| compound | symmetry | case | theory | remark | result |
|---|---|---|---|---|---|
| m-Hf0.5Zr0.5O2 (-101) slab in vacuum (P21/c, 8 cation layers) | - | Hf and Zr occupying alternate planes, 1×2 surface unit cell, adsorbate-free | r2SCAN+rVV10 | not checked against measurements | ECoN in cation layer 1 from the surface (mean of both sides) 4.8; ECoN in cation layer 2 from the surface (mean of both sides) 6.8; ECoN in cation layer 3 from the surface (mean of both sides) 6.9; ECoN in cation layer 4 from the surface (mean of both sides) 6.8 |
| splitting of adsorbed Si3H8 into adsorbed SiH3SiHSiH3 and one hydrogen adatom on Si-terminated CoSi2(111) with silicon predeposited at an areal density of 16.1 atoms/nm² | - | cell cross-section 1.12 nm^2 | r2SCAN+rVV10//rev-vdW-DF2 | not checked against measurements | reaction energy with each species adsorbed separately -1.22 eV |
| gaseous NbBr2 | - | name: niobium dibromide | PBE0-D3(BJ)//ωB97X-D3(BJ) | not checked against measurements | first vertical ionization energy 8.22 eV; adiabatic ionisation energy 7.88 eV; electron affinity at the fixed neutral geometry 1.48 eV |
| tetragonal P42/nmc HfO2 with Ba substituting 6.25% of the cation sites and charge-compensating vacancies on 3.12% of the O sites | - | on a (001) polar-phase template at 0% epitaxial strain, in its own energetically favored orientation, one Hf30Ba2O62 quasirandom configuration | DFT-LDA | not checked against measurements; the tetragonal cell is distorted, and is tetragonal only on average | minimum pseudocubic lattice parameter 4.973 Å; intermediate pseudocubic lattice parameter 5.060 Å; largest pseudocubic lattice parameter 5.226 Å |
| interstitial hydrogen near the 4H-SiC(0001)/Al2O3 interface | - | 2.5 Å into the 4H-SiC from interface 1, the Si face, (0001), of 4H-SiC against Al2O3, bonded to 1 C + 1 Si at charge +1, bonded to 3 Si at charge -1 | TASK | one site in one model; its depth differs with its charge; the same calculation in HSE06 missed its lab check | U_eff = E(q+1) + E(q−1) − 2E(q) at q = 0 -1.79 eV |
| complexation reaction [MoO2(C2O4)(H2O)2] + C2H2O4 → [MoO2(C2HO4)2(H2O)2] in water | - | ligand, in any protonation state: oxalate | PBE0-D3(BJ)/SMD//B3LYP-D4 with 12 explicit outer waters | not checked against measurements, and ωB97M-V/SMD's mean absolute error on binding constants is 1.8 log units; a species often fell apart among outer waters | log_10 K (25 °C) -8.2 |
| wurtzite polymorph of ZnO with Se substituting for 2.08 of every 100 anions | - | Zn48O47Se periodic cell, no epitaxial constraint, relaxed lattice, free of domain walls | HSE | the same calculation in r2SCAN+rVV10 missed its lab check | piezoelectric coefficient d33 9.8 pm/V; piezoelectric coefficient d31 -4.8 pm/V; piezoelectric coefficient d15 -10.1 pm/V; substrate-clamped piezoelectric response d33,f along c 5.33 pm/V |
| a Se vacancy with added 2 H near the interface of amorphous HfO2 on monolayer WSe2 | - | 1.6 Å into the monolayer WSe2 from interface 1 | HSE06+D3(BJ) | one site in one model | net magnetic moment (spin only) in charge state -3 1 μ_B; Hirshfeld spin moment of the W atom carrying the most spin, charge state -3 0.67 μ_B |
| TiF2* → TiF* + F* on N/Ti-terminated TiN(100) | - | - | r2SCAN+rVV10//rev-vdW-DF2 | this method puts whole depositions too far uphill | reaction energy with each species adsorbed separately 1.62 eV |
| monoclinic hafnium oxide | P21/c | F_{O}–H_{i} pair, charge +1, spin 1/2, on the O site with 3 Hf at a mean 2.08 Å, about C1 symmetry, nucleus: O with 4 Hf at 2.12 to 2.29 Å, 2.13 Å from the atom with the most spin | r2SCAN on HSE06 geometries | this charge is never the stable one | N↑ − N↓ in the atom's Voronoi cell 0.083 electrons |
| surface-bound Al(2,4-pentanedionate)(CH3)2 on CoAl (110), Al/Co-terminated | - | acac: acetylacetonate | RPBE//rev-vdW-DF2 | the same calculation in rev-vdW-DF2 missed its lab check | chemisorption or physisorption energy (negative if bound) 0.51 eV; E_f (vs. Al(s), CH4(g), H2O(g), H2(g)) 6.30 eV |
| L12 scandium trialuminide | - | Zn_{Al} | r²SCAN | not checked against measurements | defect relaxation volume -1.2 Å3; lowest (most negative or least positive) strain derivative of the formation energy among defect orientations, (001) biaxial tension 6 meV/%; max. slope of formation energy vs. (001) in-plane biaxial tensile strain across orientational variants of the defect 13 meV/%; dE_f/dε for uniaxial stress ∥ [100] (ε > 0 in tension, min. over orientations) 3 meV/%; rate of change of the formation energy with uniaxial-stress tensile strain along [100], highest value over orientations 8 meV/% |